Calculated properties

Calculations on the reaction O-H* + RuO4 → O-RuO3(OH)* at a full inhibitor layer of (dimethylamino)dimethyl(octyl)silane (bound by SiMe2(nOct)(NMe2) + H* → SiC10H23* + C2H7N; 2.8 per nm²), less one molecule per cell, on amorphous SiO2 surface with an OH density of 4.1 nm⁻² (surface cell area 1.45 nm², p = 10 Pa) with transition-state theory on r²SCAN+rVV10 (remark: not checked against measurements; an unconfirmed saddle; one patch of a glass that a learned potential made; the reference layer relaxed to a lower form; the slab has a lower form; with estimated vibrations) yield a lg(A/s⁻¹) for the forward reaction of the adsorbed reactant, T = 250 °C of 11.2 and a log10 of the first-order rate constant for reaction of the adsorbed species, in s⁻¹, at 250 °C of 0.8.
With ωB97M-V//r²SCAN+rVV10, we obtain for the reaction Ru(PhEt)(Et-chd) → Ru(PhEt)* + Et-chd (Ru(PhEt)(Et-chd) = (1-ethyl-1,4-cyclohexadiene)(ethylbenzene)ruthenium) on clean a-HfO2 surface (1.19 nm² periodic slab model) (remark: not checked against measurements; one patch of a glass that a learned potential made) a ΔE, separated reactants → adsorbed products of -1.53 eV, a reaction energy including product desorption, relative to the separated reactants of -0.51 eV and a desorption energy E_des of the gas-phase product of 1.01 eV.
With transition-state theory on HSE06-D3(BJ)//r²SCAN+rVV10, we obtain for the reaction GeCl4 → GeCl3* + Cl* (with one of the surface's OH pulled off it and onto the Ge, so that the unit has no bond to the surface) on amorphous Al2O3 surface with an OH density of 7.2 nm⁻² (surface cell area 1.11 nm², p = 10 Pa) (remark: r2SCAN+rVV10 missed its lab check on sticking probabilities; a lower path may exist; a product has no bond to the surface, and might desorb; includes a surface proton's move; one patch of a glass that a learned potential made; the product can fall back, so it assumes a further step that takes 1 s; the saddle may be that of another motion; the slab has a lower form; with estimated vibrations) a log10 of the site-normalised net rate (s⁻¹) at 150 °C, parallel reactions not considered of -0.2, a log10 of the site-normalised net rate (s⁻¹) at 250 °C, parallel reactions not considered of -2.4, a log10 of the site-normalised net rate (s⁻¹) at 350 °C, parallel reactions not considered of -4.2 and a log10 of the site-normalised net rate (s⁻¹) at 450 °C, parallel reactions not considered of -5.5.
With optB88-vdW//r²SCAN+rVV10, we obtain for the reaction HfCp(NMe2)3 → Hf(C5H5)(NMe2)2* + NMe2* (HfCp(NMe2)3 = (cyclopentadienyl)tris(dimethylamido)hafnium) at a full inhibitor layer of isopropanol (bound by iPrOH → C3H7O* + ½ H2; 3.4 per nm²) on Cu (111), bare (1.48 nm² periodic slab model) (remark: not checked against measurements; the inhibitors move aside, over an unknown barrier) a ΔE‡ relative to the separated reactants of 1.55 eV, an Ea from the adsorbed state of 2.41 eV, a ΔETS = ETS(with inhibitor) − ETS(without inhibitor), best site on each surface of 1.94 eV and a ΔE, separated reactants → adsorbed products of 1.28 eV.
Calculations on the reaction Hf(NEtMe)4 → Hf(NEtMe)3* + NEtMe* (Hf(NEtMe)4 = tetrakis(ethylmethylamido)hafnium) at a full inhibitor layer of butanethiol (bound by BuSH → C4H9S* + ½ H2; 6.1 per nm²) on W (110), bare (surface cell area 1.48 nm², p = 10 Pa) with transition-state theory on rev-vdW-DF2//r²SCAN+rVV10 (remark: not checked against measurements; a surface atom is drawn up, over an unknown barrier; from a constrained structure, not a true saddle; with estimated vibrations) yield a log10 of the first-order rate constant for reaction of the adsorbed species, in s⁻¹, at 250 °C of -92.0.
Calculations on the reaction Hf(NMe2)4 → HfC8H24N4(H)* (in which its N bonds to the surface's H, with what it took from the surface in brackets; Hf(NMe2)4 = tetrakis(dimethylamido)hafnium) on Ru(0001), with a full layer of H in fcc hollows (1.01 nm² cell) with RPBE//r²SCAN+rVV10 (remark: not checked against measurements) yield a reaction energy with the products still adsorbed and the surface annealed, referenced to the separated reactants of 0.91 eV.
Calculations on the reaction Ru(EtCp)2 → C14H17Ru* + H* (by C-H scission; Ru(EtCp)2 = bis(ethylcyclopentadienyl)ruthenium) on pristine (100) surface of TiC (1.21 nm² periodic slab model) with r²SCAN+rVV10 (remark: not checked against measurements) yield a ΔE, separated reactants → adsorbed products of -0.23 eV.
With rev-vdW-DF2//r²SCAN+rVV10, we obtain for the reaction Co(C5H5)* + H2 → CoH* + CpH on amorphous Si3N4 with 4.3 NH2 and 4.3 NH per nm², carrying the product of N-H* + CoCp2 → N-Co(C5H5)* + CpH (1.16 nm² periodic slab model) (remark: not checked against measurements; its edge-sharing tetrahedra may be unusually reactive; one patch of a glass that a learned potential made; the precursor's own reaction is doubtful; the reference surface relaxed to a lower form; the slab has a lower form) a ΔE‡ relative to the separated reactants of 0.37 eV, a ΔE, separated reactants → adsorbed products of 0.36 eV, a reaction energy including product desorption, relative to the separated reactants of 1.48 eV, a ΔE_rxn (separated reactants → separated products, surface annealed) of 1.80 eV and a desorption energy E_des of the gas-phase product of 1.12 eV.
With HSE06-D3(BJ)//r²SCAN+rVV10, we obtain for the reaction Ru(cymene)(chd·H)* + H2 → Ru(chd·H)(H2)* + cymene (with further changes of bonds) on Si(100)-(2×1), with one H on each dimer atom, carrying the product of Si-H* + Ru(cymene)(chd) → Si-Ru(cymene)(chd·H)* (1.18 nm² cell) (remark: not checked against measurements; other bonds change too; the precursor's own reaction is doubtful) a reaction energy including product desorption, relative to the separated reactants of 0.23 eV.
With r²SCAN+rVV10, we obtain for the reaction Ru(tmm)(CO)3 → Ru(tmm)(CO)2* + CO (Ru(tmm)(CO)3 = tricarbonyl(trimethylenemethane)ruthenium) at a full inhibitor layer of butylphosphonic acid (bound by BuPO3H2 + OH* → PC4H10O3* + H2O; 4.7 per nm²) on amorphous Ta2O5 with 4.7 OH per nm² (1.27 nm² cell) (remark: not checked against measurements; a structure isn't fully relaxed; from a constrained structure, not a true saddle; one patch of a glass that a learned potential made; other bonds change too; the inhibitors move aside, over an unknown barrier; the slab has a lower form) a ΔE‡ relative to the separated reactants of 9.21 eV, an Ea from the adsorbed state of 9.76 eV and a ΔETS = ETS(with inhibitor) − ETS(without inhibitor), best site on each surface of 8.52 eV.
With transition-state theory on HSE06-D3(BJ)//r²SCAN+rVV10, we obtain for the reaction Ge-H* + MoO2Cl2 → Ge-MoO2Cl* + HCl on H/Si0.5Ge0.5(100)-(2×1) (two H per dimer, one on each atom) (surface cell area 1.22 nm², p = 10 Pa) (remark: r2SCAN+rVV10 missed its lab check on sticking probabilities; one random arrangement of the alloy; with estimated vibrations) a log10 of the first-order rate constant for reaction of the adsorbed species, in s⁻¹, at 250 °C of 2.8.
With HSE06-D3(BJ)//r²SCAN+rVV10, we obtain for the reaction O-H* + MoCl5 → O-MoCl4* + HCl at a full inhibitor layer of ethanol (bound by EtOH + OH* → C2H5O* + H2O; 3.4 per nm²) on amorphous WO3 surface bearing 4.1 OH groups per square nanometer, a model of the native oxide on W metal (1.46 nm² periodic slab model) (remark: not checked against measurements; a surface atom is drawn up, over an unknown barrier; one patch of a glass that a learned potential made) a reaction energy including product desorption, relative to the separated reactants of -0.10 eV.
With RPBE//r²SCAN+rVV10, we obtain for the reaction HfCp(NMe2)3 → Hf(NMe2)3* + C5H5* (HfCp(NMe2)3 = (cyclopentadienyl)tris(dimethylamido)hafnium) on Ir (111), bare (1.02 nm² periodic slab model) (remark: not checked against measurements) a ΔE, separated reactants → adsorbed products of 0.81 eV.
With transition-state theory on r²SCAN+rVV10, we obtain for the reaction 2 PC4H10O3* → PC4H10O2* + PC4H9O3* + HO* at a full inhibitor layer of butylphosphonic acid (bound by BuPO3H2 → PC4H10O3* + ½ H2; 5.6 per nm²) on bare TiN(100) (1.78 nm² cell) (remark: this method missed its lab check on layers' densities and losses; other bonds change too; the products may lie far above their lowest places; with estimated vibrations) a log10 of the reverse rate constant in s⁻¹ at 250 °C of 12.1.
Calculations on the reaction Ru(PhEt)(Et-chd·H)* + H2 → Ru(Et-chd·H)(H2)* + PhEt (with further changes of bonds, with the co-reactant's H-H bond parted) on hydroxylated monoclinic ZrO2(-111), with 4.5 bridging OH per nm², carrying the product of O-H* + Ru(PhEt)(Et-chd) → O-Ru(PhEt)(Et-chd·H)* (1.33 nm² cell, gas at 10 Pa) with transition-state theory on optB88-vdW//r²SCAN+rVV10 (remark: not checked against measurements; a lower path may exist; an unconfirmed saddle; other bonds change too; the saddle may be that of another motion; with estimated vibrations) yield a log10 of the first-order rate constant for reaction of the adsorbed species, in s⁻¹, at 250 °C of -1.8.
Calculations on the reaction MoCl5 → MoCl4* + Cl* at a full inhibitor layer of (dimethylamino)trimethylsilane (bound by SiMe3(NMe2) → SiC5H14N* + H*; 2.7 per nm²) on CoSi2(111) (bare, Si-Co-Si termination) (1.10 nm² periodic slab model) with optB88-vdW//r²SCAN+rVV10 (remark: not checked against measurements; includes a rearrangement of the surface; other bonds change too; the inhibitors move aside, over an unknown barrier) yield a ΔE, separated reactants → adsorbed products of -1.99 eV.
Calculations on bis(cyclopentadienyl)ruthenium adsorbed on amorphous InGaZnO4 surface with an OH density of 6.9 nm⁻² (1.16 nm² periodic slab model) with ωB97M-V//r²SCAN+rVV10 (remark: not checked against measurements; one patch of a glass that a learned potential made; the slab has a lower form) yield a molecular E_ads, negative for exothermic adsorption of -1.03 eV.
Calculations on the reaction aniline → NHPh* + H* (by N-H scission, with the H going to the surface's N) on distorted bare cubic TaN(100) surface (surface cell area 1.54 nm², p = 10 Pa) with transition-state theory on optB88-vdW//r²SCAN+rVV10 (remark: r2SCAN+rVV10 missed its lab check on sticking probabilities; a structure isn't fully relaxed; its electronic state is in doubt; the ideal slab's distortion is peculiar to this cell; with estimated vibrations) yield a log10 of the first-order rate constant for reaction of the adsorbed species, in s⁻¹, at 250 °C of 2.3.
Calculations on the reaction MoOF3* + H2 → MoHOF2* + HF on wurtzite CoO(0001) with 5.7 bridging OH per nm² (a model of cobalt's native oxide), carrying the product of MoOF4 → MoOF3* + F* (surface cell area 1.40 nm², p = 10 Pa) with transition-state theory on rev-vdW-DF2//r²SCAN+rVV10 (remark: not checked against measurements; a lower path may exist; a spin crossing wasn't calculated; its electronic state is in doubt; the precursor's own reaction is doubtful; the products lie above the transition state; the saddle covers only part of the step; this method nearly closes the oxide's gap) yield a log10 of the site-normalised net rate (s⁻¹) at 150 °C, parallel reactions not considered of -12.9, a log10 of the site-normalised net rate (s⁻¹) at 250 °C, parallel reactions not considered of -9.4, a log10 of the site-normalised net rate (s⁻¹) at 350 °C, parallel reactions not considered of -7.2 and a log10 of the site-normalised net rate (s⁻¹) at 450 °C, parallel reactions not considered of -5.7.
With r²SCAN+rVV10, we obtain for tricarbonyl(2,3-dimethylbutadiene)ruthenium adsorbed on hydroxylated rutile SnO2(110), with 4.7 terminal OH and 4.7 bridging OH per nm² (1.29 nm² periodic slab model) (remark: not checked against measurements; sensitive to the slab's thickness) a molecular E_ads, negative for exothermic adsorption of -0.66 eV.
Calculations on the reaction [C5H7O2]* + MoCl5 → Cl* + [C5H7O2]MoCl4* at a full inhibitor layer of acetylacetone (enol) (bound by Hacac + OH* → C5H7O2* + H2O; 2.5 per nm²) on model Ru native oxide: disordered RuO2 overlayer on Ru(0001), 3.8 OH per nm² (1.57 nm² periodic slab model) with r²SCAN+rVV10 (remark: not checked against measurements; one patch of a glass that a learned potential made) yield a ΔE, separated reactants → adsorbed products of 0.19 eV.
Calculations on the reaction O-H* + MoO2Cl2 → O-MoO2Cl* + HCl on GaN(0001) fully covered by OH and H2O in a 3:1 ratio, one per top Ga site (1.05 nm² periodic slab model) with HSE06-D3(BJ)//r²SCAN+rVV10 (remark: r2SCAN+rVV10 missed its lab check on barriers; a lower path may exist; other bonds change too; the polar slab has an unscreened field; the slab has a lower form) yield a ΔE‡ relative to the separated reactants of -0.54 eV.